Calculated properties

1. zircon-type hafnium orthosilicate, cobalt-on-hafnium substitution, charge +1, spin 3, about C1 symmetry, nucleus: Co with 5 O at 1.93 to 2.13 Å, part of the defect and with the most spin: r2SCAN on HSE06 geometries (remark: not checked against measurements; a lower, rearranged state exists; the ground state is unsure) ⁵⁹Co nuclear quadrupole coupling constant 132 MHz
2. hexagonal lanthana, cobalt-on-lanthanum substitution, charge -1, spin 3/2, about C3v symmetry, nucleus: Co with 4 O at 2.00 to 2.08 Å, part of the defect and with the most spin: PBEsol on HSE06 geometries (remark: not checked against measurements) ⁵⁹Co nuclear quadrupole coupling constant -132 MHz
3. rutile titania (#136), cobalt-on-titanium substitution, charge +1, spin 1, about C1 symmetry, nucleus: Co with 6 O at 1.81 to 1.92 Å, part of the defect, 1.81 Å from the atom with the most spin: PBEsol on HSE06 geometries (remark: not checked against measurements; this charge is never the stable one) ⁵⁹Co nuclear quadrupole coupling constant -63.7 MHz
4. HZO (#7), cobalt-on-hafnium substitution, polar orthorhombic phase, Hf and Zr in alternate (001) planes, charge -2, spin 3/2, about C1 symmetry, nucleus: Co with 6 O at 2.08 to 2.28 Å, part of the defect and with the most spin: HSE (remark: not checked against measurements) ⁵⁹Co nuclear quadrupole coupling constant -62.8 MHz, asymmetry parameter η 0.76